Simulation summary

Ag₂MnSnS₄ in I4̄; LDA; computed band gap 0.28 eV; vs measured: Ag2MnSnS4 (monoclinic): band gap = 2.0 eV
Pb2SnS3 in Amm2, -1.5% uniaxial strain along [001]; r2SCAN+rVV10; lattice constant a 12.60 Å; lattice constant b 4.114 Å; lattice constant c 11.51 Å; density 7.002 g/cm³; mean distance to the nearest neighbour 2.645 Å; shortest distance from Sn to its first shell of neighbours 2.523 Å
Co₂PtNi in Amm2, under biaxial strain of -3% in the (100) plane; GGA-PBEsol; largest spin moment on one atom 1.816 μB
Ti₂Pt₃Ni₃ in Pmmm, uniaxial strain ε = +1% along [010]; LAK (remark: doubtful: the average over energy may be far from the value at the Fermi level itself, and can even change the other way); density of states within about 0.2 eV of the Fermi level 0.285 states/eV per atom